Calculated properties

We ran HSE06 on r²SCAN geometries on an O atom (bonded to 2 In and 2 Ga; to 1 In and 2 Ga without the defect; 2.58 Å from the defect) at an O vacancy holding one H (charge -1; as H on metal; the missing O was bonded to 3 In and 1 Ga; nearest metals In at 1.7 Å, Ga at 2.2 Å, In at 2.2 Å, Ga at 2.5 Å and Ga at 3.5 Å) in amorphous In-Ga oxide (In:Ga = 2:1) (remark: such values missed their lab check; a learned potential made the glass; metals trap two of the electrons, and in HSE06 such forms are almost never as stable as charge +1; the sign means little, as η is near 1) and found that its C_Q (e²qQ/h) of ¹⁷O is 2.41 MHz.

We ran LDA on ZrO2 (polar orthorhombic, No. 29) doped with Y and Ta on 6.25% and 6.25% of the cation sites respectively ((001) film at +2% biaxial strain, one quasi-random Zr28Y2Ta2O64 cell, uniform polarization reversal with oxygen crossing the cation planes, through Pbcm) (remark: not checked against measurements) and found that its barrier height for polarization switching is 127.4 meV per formula unit, its energy of the switched state referenced to the as-built state, dopants staying on the same sites is -0.5 meV per formula unit and its P_s = ΔP/2 along the c axis is 67.9 μC cm⁻².

When a Si atom (in Cl2Si; bonded to 2 Cl, and to 2 N of the surface) of the adsorbed product of the step N-H* + N-SiCl3* → (N)2SiCl2* + HCl (earlier: SiCl4 binds at N-H and loses Cl as HCl) on β-Si3N4(0001) with 6.0 NH2 and 6.0 NH per nm² (coverage 0.67 per nm²) is calculated with HSE06 ΔSCF on r²SCAN+rVV10 geometries (remark: not checked against measurements; the product may have lower forms), the Si 2p3/2 XPS peak shift in binding energy, referenced to Si with 4 bonded Cl neighbours in SiCl4 vapour is -3.80 eV.

We ran r2SCAN on As on Si's site next to C on Si's site in diamond cubic Si [Fd-3m] (net spin 1 μB at charge 0 and 0 μB at charge -1) (remark: the pair isn't bound at some charges; this method missed its lab check) and found that its acceptor ionization energy (0/-) is 0.65 eV and its acceptor level (0/-) below E_c is 0.12 eV.

When Si on As's site at the coherent twin boundary on (111) in GaAs [F-43m] (a rotation twin, charge -1) is calculated with PBEsol on rescaled r²SCAN geometries (VASP) (remark: not checked against measurements; uncertain by about 0.005 eV from the potential step across the fault), the dopant segregation energy at the site closest to the fault plane, taken from the side of the polar fault with the lower dopant energy, negative values meaning segregation is favored is 0.020 eV and the minimum segregation energy over sites near the planar fault, for the side of the polar fault on which the defect has the lower energy, negative if bound to the fault is -0.001 eV.

When C_Se point defect in suspended monolayer 1T-HfSe2 is calculated with rev-vdW-DF2, the charge state with the lowest formation energy at midgap E_F is -1 e.

We ran rev-vdW-DF2 on a 3-atom Rh cluster on bare α-MoO3(010) (lowest form found, unreacted with the surface) (remark: the same calculation in r2SCAN+rVV10 missed its lab check; an atom lies within the surface) and found that its E_detach (one atom to an isolated adatom) is 0.50 eV.

We ran r²SCAN+rVV10 on the reaction Hf* + 4 Cl* + 2 Hacac(g) → Hf vacancy + HfCl2(acac)2(g) + 2 HCl(g) at a top Hf atom (originally bonded to 4 O and 3 Cl) on chlorinated monoclinic HfO2(-111) surface at a Cl coverage of 9.2 nm⁻² (1.31 nm² cell) (remark: this method missed its lab check on which materials etch; includes the strain of a crowded layer; may include a rearrangement of the surface) and found that its net reaction energy per atom removed is 0.52 eV.

When one Cl2 molecule in P-doped silica glass (PSG, atomic P/Si = 1/8, Si32P4O74 supercell) (at one cell's bottleneck, centred 2.1 Å from the nearest atom of the undisturbed glass, closest contact Cl to O 2.73 Å) is calculated with r²SCAN on r²SCAN+rVV10 geometries (remark: not checked against measurements; the glass is a bond-switching model; what the saddle joins is unconfirmed; the top is approximate, as no saddle converged), the E_TS − E_gas for permeation (TS: highest point of the easiest path through the glass, gas: free-gas reference state) is 1.56 eV and the E_TS − E_min for diffusion (TS: highest point of the easiest path through the glass, min: lowest-energy site) is 1.65 eV.

When CH2CH2OH(ads) on Ru(0001) is calculated with rev-vdW-DF2, the intramolecular O–H bond length of the adsorbed species is 0.98 angstrom.

We ran RPBE//rev-vdW-DF2 on N2H4* → NH2NH* + H* on Ir(111) precovered with 3.9 NH/nm² (1.03 nm² surface supercell) (remark: the layer has a lower arrangement that the search missed; the search may have missed a lower arrangement of the layer) and found that its activation energy (E_a) relative to the adsorbed reactant state is 0.95 eV, its reverse activation energy relative to the separately adsorbed products is 0.55 eV and its coverage-induced shift of the transition-state energy from its clean-surface value, both relative to the gas phase is 0.53 eV.

We ran HSE06 on r²SCAN geometries on a Ga atom (bonded to 4 O at 1.82 to 1.92 Å) in InGaZnO4 in the amorphous phase (defect-free, quenched sample 3) (remark: such values missed their lab check; a learned potential made the glass) and found that its ⁷¹Ga quadrupole coupling C_Q (eQV_zz/h) is 25.7 MHz.

We ran HSE06 on a Ca interstitial (Ca_{i}) in zincblende SiGe [F-43m] (an ordered alloy, in the lowest form on its migration path) (remark: not checked against measurements) and found that its principal value of the isotropic elastic dipole tensor, P, for q = +2 and E_F = E_VBM (positive = expansive) is 14.2 eV.

When the reaction chd* → cyclo[CH2CHCHCHCHCH]* + H* on Si-terminated hexagonal MoSi2(10-11) (chd: 1,3-cyclohexadiene) is calculated with harmonic transition-state theory on optB88-vdW//rev-vdW-DF2 (remark: the same calculation in rev-vdW-DF2 missed its lab check on barriers), the 200 °C forward rate constant, log10(k/s⁻¹) is 1.6, the 300 °C forward rate constant, log10(k/s⁻¹) is 3.6, the 400 °C forward rate constant, log10(k/s⁻¹) is 5.0, the log10 of the site-normalized backward rate constant in s⁻¹ at unit coverages, 300 °C is 6.1 and the log10 of the reaction probability per incident gas molecule at 300 °C is -1.9.

When the gas-phase dissociative ionization e⁻ + AsH2(NH2) → AsH(NH2)⁺ + H + 2 e⁻ is calculated with r²SCAN-D4//ωB97X-D3(BJ) (remark: not checked against measurements), the thermochemical threshold E_th(0 K) is 10.30 eV.

When a Cl atom (bonded to Si of the surface) of reacted SiMe3Cl (split into C3H9Si (on Si) and Cl (on Si)) on pristine NiSi(010) in the Pnma setting with b as the smallest lattice parameter (coverage 0.89 per nm²) is calculated with PBEsol ΔSCF on r²SCAN+rVV10 geometries (remark: its lab check passed, but had no case like this; the thin slab distorts; the surface is metastable, as it has a lower form; other products may be lower), the Cl 2p3/2 core-level binding energy relative to E_F (calibrated against one experimental peak) is 198.70 eV.